- Si0.5Ge0.5(100)-(2×1) slab with one H adsorbed on each atom of the surface dimers, reaction Ru(dmbd)(CO)3 → Ru(dmbd)(CO)2* + CO (Ru(dmbd)(CO)3 = tricarbonyl(2,3-dimethylbutadiene)ruthenium), 1.22 nm² cell: ωB97M-V//r2SCAN+rVV10 (remark: not checked against measurements; one random arrangement of the alloy) energy of the adsorbed products relative to the separated reactants -0.07 eV, reaction energy between isolated reactants and isolated products 0.08 eV, gaseous product desorption energy 0.14 eV
- clean tungsten (110) surface, reaction [C8H17O3P]H* + Hf(NMe2)4 → [C8H17O3P]Hf(NMe2)3* + HNMe2 (Hf(NMe2)4 = tetrakis(dimethylamido)hafnium) at a full inhibitor layer of octylphosphonic acid (bound by OctPO3H2 → PC8H18O3* + ½ H2; 5.4 per nm²), less one molecule per cell,, 1.48 nm² cell, gas at 10 Pa: transition-state theory on optB88-vdW//r2SCAN+rVV10 (remark: not checked against measurements; from a constrained structure, not a true saddle; the final products' energy is unknown; the reference layer relaxed to a lower form; with estimated vibrations) log10 of the net turnover frequency in s⁻¹ at 150 °C, neglecting competing reactions -66.3, log10 of the net turnover frequency in s⁻¹ at 250 °C, neglecting competing reactions -54.9, log10 of the net turnover frequency in s⁻¹ at 350 °C, neglecting competing reactions -47.2
- bare TiN(100) surface, reaction ZrCl4 → ZrCl3* + Cl* at a full inhibitor layer of aniline (bound by aniline → C6H6N* + ½ H2; 4.5 per nm²), 1.78 nm² cell: optB88-vdW//r2SCAN+rVV10 (remark: not checked against measurements; other bonds change too; the inhibitors move aside, over an unknown barrier; the top may be a constrained point on the way into the layer) transition-state energy relative to the separated reactants 1.16 eV, ΔE‡ shift of the TS level by the inhibitor (inhibited − uninhibited, best site on each) 3.30 eV
- α-cristobalite SiO2(101) surface with 4.9 Cl atoms per nm², MoOCl4 adsorbed, 1.63 nm² cell: transition-state theory on ωB97M-V//r2SCAN+rVV10 (remark: not checked against measurements) common logarithm of k_des in s⁻¹ for the molecularly adsorbed species leaving intact at 150 °C 11.6, common logarithm of k_des in s⁻¹ for the molecularly adsorbed species leaving intact at 250 °C 12.6
- amorphous HfO2 with 6.7 OH per 100 Å² of surface, reaction Hf(NMe2)4 → HfC8H24N4(H)* (in which the surface's O-H bond parts, with what it took from the surface in brackets; Hf(NMe2)4 = tetrakis(dimethylamido)hafnium) at a full inhibitor layer of imidazole (bound by imidazole + OH* → C3H3N2* + H2O; 3.3 per nm²), 1.19 nm² cell: ωB97M-V//r2SCAN+rVV10 (remark: not checked against measurements; from a constrained structure, not a true saddle; one patch of a glass that a learned potential made; the true top may be higher) transition-state energy relative to the separated reactants -1.26 eV
- w-CoO(0001) with a bridging OH density of 5.7 × 10¹⁴ cm⁻² (Co native oxide model), reaction O-H* + MoO2Cl2 → O-MoO2Cl* + HCl at a full inhibitor layer of butylphosphonic acid (bound by BuPO3H2 → PC4H10O3* + H*; 2.8 per nm²), 1.40 nm² cell, gas at 10 Pa: transition-state theory on r2SCAN+rVV10 (remark: not checked against measurements; an unconfirmed saddle; its electronic state is in doubt; other bonds change too; with estimated vibrations) log10 of the net turnover frequency in s⁻¹ at 250 °C, neglecting competing reactions 1.0, log10 of the net turnover frequency in s⁻¹ at 400 °C, neglecting competing reactions 0.3, log10 of the net turnover frequency in s⁻¹ at 550 °C, neglecting competing reactions 0.0
- clean ruthenium (0001) surface, HfCl4 adsorbed on a full inhibitor layer of butyl(dimethylamino)dimethylsilane (bound by SiMe2(nBu)(NMe2) → SiC8H20N* + ½ H2; 1.9 per nm²), less one molecule per cell,, 1.57 nm² cell: transition-state theory on rev-vdW-DF2//r2SCAN+rVV10 (remark: not checked against measurements; with estimated vibrations) Arrhenius desorption activation energy of the intact molecule at 250 °C 2.77 eV, common logarithm of k_des in s⁻¹ for the molecularly adsorbed species leaving intact at 150 °C -15.4, common logarithm of k_des in s⁻¹ for the molecularly adsorbed species leaving intact at 250 °C -9.1, common logarithm of k_des in s⁻¹ for the molecularly adsorbed species leaving intact at 350 °C -4.8
- clean copper (111) surface, reaction [C4H9S]* + CoCp(CO)2 → C5H5* + [C4H9S]Co(CO)2 (CoCp(CO)2 = dicarbonyl(cyclopentadienyl)cobalt) at a full inhibitor layer of butanethiol (bound by BuSH → C4H9S* + ½ H2; 6.1 per nm²), 1.48 nm² cell: optB88-vdW//r2SCAN+rVV10 (remark: not checked against measurements; an inhibitor lifts off the surface, over an unknown barrier; from a constrained structure, not a true saddle; its electronic state is in doubt) transition-state energy relative to the separated reactants 3.09 eV, surface reaction barrier starting from the adsorbed state 3.61 eV